Simulation summary

[HSE06] hexagonal BN, complex formed by an interstitial H atom and an interstitial H atom (Hᵢ–Hᵢ), at the measured lattice, charge +1, spin 1/2, about Cs symmetry, nucleus: B with 3 N at 1.43 to 1.46 Å, 2.95 Å from the atom with the most spin, mean of 2 alike (remark: this charge is never the stable one; in a test radical the isotropic part was over 25% off the all-electron value): boron-11 hyperfine tensor eigenvalue closest to zero = -2.76 MHz, intermediate-magnitude principal value of the ¹¹B hyperfine tensor = -3.82 MHz, ¹¹B hyperfine tensor eigenvalue of largest magnitude = -5.98 MHz, core-polarization correction to the ¹¹B Fermi-contact hyperfine coupling = -0.51 MHz
[HSE06] diamond cubic Si, complex formed by a substitutional Al dopant and a substitutional B dopant (AlSi–BSi), charge -1, spin 1/2, about C3v symmetry, nucleus: B with 3 Si at 2.04 Å and 1 Al at 2.28 Å, part of the defect and with the most spin (remark: probably depends on the cell's size; in a test radical the isotropic part was over 25% off the all-electron value): boron-11 hyperfine tensor eigenvalue closest to zero = 2.12 MHz, intermediate-magnitude principal value of the ¹¹B hyperfine tensor = 2.12 MHz, ¹¹B hyperfine tensor eigenvalue of largest magnitude = 48.5 MHz, core-polarization correction to the ¹¹B Fermi-contact hyperfine coupling = -20.9 MHz
[HSE06] Si₂N₂O in Cmc2₁, orthorhombic, complex formed by a B dopant on a Si site and an O vacancy defect (BSi–VO), charge 0, spin 1/2, about C1 symmetry, nucleus: B with 3 N at 1.47 to 1.48 Å, part of the defect, 3.75 Å from the atom with the most spin (remark: in a test radical the isotropic part was over 25% off the all-electron value): boron-11 hyperfine tensor eigenvalue closest to zero = -0.97 MHz, intermediate-magnitude principal value of the ¹¹B hyperfine tensor = -0.98 MHz, ¹¹B hyperfine tensor eigenvalue of largest magnitude = 1.07 MHz, core-polarization correction to the ¹¹B Fermi-contact hyperfine coupling = 0.23 MHz
[HSE06] 4H-SiC, complex formed by a B dopant on a Si site and a C vacancy defect (BSi–VC), 4H polytype, charge 0, spin 1/2, on the hexagonal site of C and the quasi-cubic site of Si, about Cs symmetry, nucleus: B with 3 C at 1.63 to 1.64 Å, part of the defect, 3.54 Å from the atom with the most spin (remark: in a test radical the isotropic part was over 25% off the all-electron value): boron-11 hyperfine tensor eigenvalue closest to zero = 0.17 MHz, intermediate-magnitude principal value of the ¹¹B hyperfine tensor = -1.14 MHz, ¹¹B hyperfine tensor eigenvalue of largest magnitude = -1.39 MHz, core-polarization correction to the ¹¹B Fermi-contact hyperfine coupling = -0.04 MHz
[HSE06] hexagonal GaN, B dopant on a Ga site (BGa), charge +1, spin 1/2, about C3v symmetry, nucleus: B with 3 N at 1.53 Å, part of the defect, 2.75 Å from the atom with the most spin (remark: in a test radical the isotropic part was over 25% off the all-electron value): boron-11 hyperfine tensor eigenvalue closest to zero = -0.97 MHz, intermediate-magnitude principal value of the ¹¹B hyperfine tensor = -0.97 MHz, ¹¹B hyperfine tensor eigenvalue of largest magnitude = 1.04 MHz, core-polarization correction to the ¹¹B Fermi-contact hyperfine coupling = 0.92 MHz
[HSE06] α-quartz SiO2 in P3221, B on Si's site next to Mg on Si's site, charge -2, spin 1/2, about C1 symmetry, nucleus: B with 4 O at 1.44 to 1.47 Å, part of the defect, 1.47 Å from the atom with the most spin (remark: in a test radical the isotropic part was over 25% off the all-electron value): boron-11 hyperfine tensor eigenvalue closest to zero = -12.7 MHz, intermediate-magnitude principal value of the ¹¹B hyperfine tensor = -23.9 MHz, ¹¹B hyperfine tensor eigenvalue of largest magnitude = -25.8 MHz, core-polarization correction to the ¹¹B Fermi-contact hyperfine coupling = 2.35 MHz